Q: What does r2SCAN give for Mo2CSi (space group P63/mmc)?
A: The near-Fermi-level density of states (DOS, window half-width ≈ 0.2 eV) is 0.572 states/eV per atom.

Q: What does r2SCAN give for BeCdSeTe (space group Pmm2) (+1.5% uniaxial strain along [001], other dimensions held)?
A: The mean nearest-neighbor separation is 2.459 Å, the shortest Te–neighbor distance in the first coordination shell is 2.479 Å and the longest Te–X distance (X = first-shell neighbor) is 2.479 Å.

Task: estimate the PET-OMAD-S+D3(BJ) (machine-learned potential) result for Hf2SnS4Se2 (space group Cm).
Answer: compression modulus 42 GPa

Q: What does PBEsol give for Ca2Pb3O8 (space group C2/m) (pressure: 10 GPa)?
A: The lowest q = 0 optical phonon frequency ν_opt (minus sign if imaginary) is 66.29 cm-1, the average electronic part of the relative permittivity is 4.582 and the mean long-wavelength refractive index is 2.141.

Q: What does SevenNet-0 (machine-learned potential) give for NaBaAgGeSe4 (space group I-4)?
A: The compression modulus is 29 GPa.

Task: estimate the r2SCAN result for Rh2ZnAl (space group Fm-3m) (-1% uniaxial strain along [001]).
Answer: theoretical energy gap 0.00 eV

Q: What does LDA give for SnSTe (space group P63mc) (uniaxial strain ∥ [1-100]: +1%)?
A: The near-Fermi-level density of states (DOS, window half-width ≈ 0.2 eV) is 0.318 states/eV per atom.

Task: estimate the HSE06 result for W5Ag (space group Cmmm) (-2% biaxial strain in the (001) plane).
Answer: lowest q = 0 optical phonon frequency ν_opt (minus sign if imaginary) 73.99 cm-1

Q: What does SevenNet-0 (machine-learned potential) give for In5AlN6 (space group R3)?
A: The volume per atom is 15.1 Å³/atom.

Q: What does r2SCAN give for GeSi9 (space group R3m)?
A: The lowest q = 0 optical phonon frequency ν_opt (minus sign if imaginary) is 74.57 cm-1.

Task: estimate the PBEsol result for Ti4Ru (space group I4/m).
Answer: volume per atom 15.5 Å³/atom

Task: estimate the HSE06 result for Mo2PtPd3 (space group Pmm2).
Answer: near-Fermi-level density of states (DOS, window half-width ≈ 0.2 eV) 0.495 states/eV per atom